Calculated properties

At the PBE+D3 level, wurtzite BeO (P63mc) (remark: of the electrons alone, at long wavelengths) shows a real part of the refractive index of 1.76 and a birefringence of 0.0183. Experimentally, BeO (P63mc) has a refractive index of 1.72 (hexagonal, at 589 nm) and a size of the birefringence of 0.015 (bromellite, at 589 nm).

At the vdW-DF-cx level, perovskite potassium zinc trifluoride shows a K0 of 76 GPa. In experiments on it, the bulk modulus is 79.97 GPa (cubic perovskite, 295 K, adiabatic, from single-crystal elastic constants, ultrasonic pulse).